Computed values

Compound	Symmetry	System	experimental value	Method	Energy of formation [eV per atom]
VO(PO4)	P4/nmm	-	VO(PO4) (phase not stated): formation enthalpy = -1658.5 kJ/mol (298 K)	r2SCAN+rVV10	-2.5
Cs₃Mo₂Cl₉	P-3m1, #164	-	-	r2SCAN+rVV10	-1.8
lanthanum cerate (La₂Ce₂O₇)	Fd-3m, #227	-	-	r²SCAN	-3.7
dolomite-type MgCd(CO3)2	R-3	-	-	HSE06	-1.8
Li2CrSe2Br	R-3m	-	-	r2SCAN+rVV10	-1.3
technetium mononitride (TcN)	Imm2, #44	-	-	r²SCAN	-0.1
CaSb₂O₄	P4/mmm, #123	-	-	r2SCAN+rVV10	-2.0
YbUO₄	P4/mbm, #127	-	-	r²SCAN	-3.6
NaCaGaH₆	Pc, #7	spin polarisation off	-	r²SCAN	-0.2
HfMoP	P-62m, #189	-	-	r²SCAN	-1.0
K₂Na₄Te₃	I4/mmm, #139	-	-	r²SCAN	-1.2
K₂CoPdF₆	P4/m, #83	-	-	r2SCAN+U	-2.4
LiMn₄Sb₃	I-4m2, #119	-	-	r2SCAN+rVV10	-0.2
Na₂TiTeO₆	R3, #146	-	-	r²SCAN	-2.1
CaLa3As3	R3c	-	-	r²SCAN	-1.5
AgBiO₂	P2₁/m, #11	-	-	HSE06	-0.7
LaOsIrB2	Fdd2	-	-	r²SCAN	-0.7
KAlSi₂S₆	P1, #1	-	-	r²SCAN	-1.1
GdY2H4	P3m1	-	-	r²SCAN	-0.6
Cd₅(BO₃)₃F	Cm, #8	-	-	r²SCAN	-2.0
Er₂MgGe₂	P4/mbm, #127	-	-	r²SCAN	-0.9
Li₂Th₃Sb₂O₄	I4/mmm, #139	-	-	r²SCAN	-2.7
LaPtAl₃	I4mm, #107	-	-	r²SCAN	-0.9
Na₂₃Tb₃Mn₁₀O₃₆	P1, #1	-	-	r2SCAN+U	-2.1